DFT results

Formula, Space group, Method, Result
MgAl3GeN5, R3m, DFT (r2SCAN), density ρ 2.97 g/cm^3; E_hull (compound itself excluded from the hull) 210 meV per atom; cohesive energy of the solid 5.09 eV atom⁻¹
BaSrYTaO6, No. 86, DFT (r2SCAN), G 77 GPa; E 197 GPa
SrRhAl, No. 187, DFT (r2SCAN), E_f -0.53 eV atom⁻¹
VMn3C, No. 221, DFT (r2SCAN), density ρ 6.11 g/cm^3; E_hull (compound itself excluded from the hull) 168 meV per atom; cohesive energy of the solid 4.48 eV atom⁻¹; Fermi-level density of states 0.65 per eV per atom